Compound & Method & Result \\
\hline
BaTe(100) covered by hexagonal CdSe(101̄0) & r2SCAN+rVV10 & W_sep 0.439 J m⁻²; d_min (film–substrate) 2.85 angstrom; interfacial dipole shift 1.12 eV \\
CuBS₂(101) covered by monoclinic HfZrO₄(001) [ferroelectric hafnia (100)] & r2SCAN+rVV10 & W_sep 0.854 J m⁻²; d_min (film–substrate) 1.90 angstrom; interfacial dipole shift 0.0197 eV \\
Ge-doped Al at 550 K & r2SCAN & GB segregation free energy -0.369 eV; minimum segregation energy -0.427 eV; excess volume per solute atom 1.99 Å^3 \\
Ag₂BaSnS₄(010)/BiSe₂(101̄) & r2SCAN+rVV10 with HSE06 band edges & valence band offset ΔEv (positive if lower in BiSe₂) 0.370 eV; conduction band offset ΔEc (positive if lower in BiSe₂) 0.746 eV \\